| Compound | Case | Functional | Remark | ΔG of the second intermediate vs. separated reactants (adduct, 25 °C) [kJ/mol] | TS2 free energy referenced to the free reactants (H-transfer step, T = 25 °C) [kJ/mol] | Relative Gibbs energy of intermediate 3 (adduct, 25 °C, separated reactants = 0) [kJ/mol] |
|---|---|---|---|---|---|---|
| aqueous Si-N bond scission in Si(NHSiH3)(OH)2-NHSiH3 (a cluster representing silicon nitride) by HF in the presence of H3O⁺ | 3 further explicit waters, etchant at 1 mol/L, its parts already together, associative path | PBE0-D3(BJ)/SMD//B3LYP-D4 | this method missed its lab check | -15.5 | -12.0 | -37.2 |